Computed values

[PBE+U] Gd3In4Si [I4/mcm]: net moment = 0.0 μB per atom